DFT results

Ga3AlCo2 (Pn-3m)
functional: BEEF-vdW
volume: 15.3 Å³/atom

Cd2MgCl6 (C2/m), two-dimensional (2D) nanosheet, 1L
functional: r2SCAN+D3(BJ)
electron affinity: 3.42 eV

Al2VTi4C3 (R3m), point defect Va_C⁰ (site 2 of 3), 40-site supercell, all Δμ = 0 relative to the elemental phases
functional: vdW-DF2
remark: doubtful: it includes the strain energy of another functional's geometry
formation energy: 2.18 eV

Pd5MnAs (P4/mmm), point defect Ge_As, on 1 of 4 sublattice sites
functional: MACE-MPA-0 (machine-learned potential)
substitution energy: -0.16 eV

CuPt2Co(110) (P4/mmm), film 3.8 angstroms in thickness
functional: PBEsol
net magnetic moment: 0.71 μB/atom

Ti2TaCo3 (P4/mmm)
functional: PBEsol
density of states within about 0.4 eV of the Fermi level: 1.016 states/eV per atom

RuPSe(010) (P21/c), film 5.9 angstroms in thickness
functional: PET-OMAD-S (machine-learned potential)
surface energy: 1.31 J/m2

Al8Au3CuCa (C2/m)
functional: r2SCAN
calculated band gap: 0.00 eV

MoW5Ta6 (Immm)
functional: HSE06
remark: doubtful: it includes the strain energy of another functional's geometry
formation energy: -0.11 eV/atom

GaNbF6 (P312), point defect Ta_Nb, on 1 of 6 sublattice sites
functional: PBEsol
lattice constant a: 5.622 Å
lattice constant c: 5.451 Å
mean distance from the doped site to its 6 nearest neighbours: 1.911 Å
change in volume per atom: 0.173 %

In8CuAgNi2 (P422)
functional: r2SCAN
volume: 19.6 Å³/atom

BaPtGa3 (I4mm), (100) surface, 11.2 Å film
functional: r2SCAN
mean distance to the nearest neighbour: 2.718 Å
distance between the film's outermost nuclei: 9.343 Å
shortest distance between two atoms: 2.511 Å